Y,Ge-codoped m-ZrO2 (P21/c), 12.5% Y and 6.25% Ge per cation site, compensating V_O on 3.12% of O sites, stress-free, one quasi-random Zr26Y4Ge2O62 cell / HSE06 (remark: not checked against measurements) / calculated band-gap energy (counting any defect levels): 5.08 eV